DFT results

crystal & symmetry & case & expt. & method & result \\
\hline
SnSi4C5 & Cm & B substituting for C (site 3 of 5), 1 in 15 & - & MACE-MPA-0 (machine-learned potential) & substitutional energy 0.9 eV \\
HfVSe4 & P2/m & sheet, 2 layers & - & PBE+D3(BJ) & workfunction 5.4 eV \\
ordered W0.75Mo0.25Si2 & Cmmm & (010) slab, 7.9 Å thick film & - & PBE & ⟨dNN⟩ 2.554 Å; z_max − z_min of the slab's atomic positions 6.388 Å; minimum interatomic distance 2.533 Å \\
hcp Pb & - & (0001) slab, 14.6 Å thick film & Pb (phase not stated): work function 4.25 eV (polycrystal or average over low-index faces) & PBE & workfunction 3.8 eV \\
Ni & - & (111)-oriented slab, ≈12 Å thick, Ni → Fe substitution at the outermost Ni sites & - & PBE & mean density of states in a window of roughly ±0.2 eV centred on EF 1.459 states/eV per atom; spin polarisation of the electronic states near the Fermi level -71.74 %; maximum site-projected spin moment 2.590 μB \\
WC-type MoP & - & (11-20) slab, 6.5 Å thick film & - & PBE & mean density of states in a window of roughly ±0.2 eV centred on EF 0.779 states/eV per atom \\
HgPd2Pt & C2/m & (010) slab, 8.7 Å thick film & - & vdW-DF-C09 & workfunction 4.6 eV \\
CrI3 & P3112 & sheet, 1 layer & - & MACE-MPA-0+D3(BJ) (machine-learned potential) & cleaving energy 0.3 J/m2 \\
CaF2 & - & (111) film, about 13 Å thick, with Br for the outermost F & - & HSE06@PBE & electron affinity 2.9 eV \\
Mn2P & P-62m & - & ordered moment 1.68 μB (hexagonal, for Mn, 4.2 K, Mn II site) & r2SCAN & mean density of states in a window of roughly ±0.4 eV centred on EF 0.583 states/eV per atom; spin polarisation of the electronic states near the Fermi level -59.55 %; maximum site-projected spin moment 3.030 μB \\
AlGaS6Sc2 & R3 & - & - & MACE-MPA-0 (machine-learned potential) & formation enthalpy -1.3 eV per atom \\
Ir2MoSi2Zr & Pmc21 & (010) slab, 21.7 Å thick film & - & PBEsol & workfunction 3.9 eV \\
MgZnO2 & R-3m & (11-20) surface, 9.0 Å film & - & HSE06@PBE & electron affinity 3.3 eV \\
GeSb2Se2Te2 & R3m & neutral Sb on the Se site (Sb_Se) (next to 3 Ge), simulation box of 28 atoms & - & rev-vdW-DF2 & calculated highest occupied to lowest unoccupied eigenvalue gap 0.000 eV \\
SeTeW & R3m & nanosheet, 3 layers thick & - & PBE+D3(BJ) & ⟨dNN⟩ 2.605 Å; thickness between the outermost atoms 16.86 Å; avg. interlayer spacing 6.675 Å \\
AlInO4Zn & R3m & (11-20) slab, 4.9 Å thick film & - & HSE03 & calculated bandgap 2.4 eV \\